Simulation summary

Formula, Space group, Functional, Result
LiBiZr2O6, P4/mmm, GGA-PBE, heat of formation -2.38 eV atom⁻¹
PtPb₄C₄Sn, P3m1, GGA-PBEsol, calculated energy band gap 0.00 eV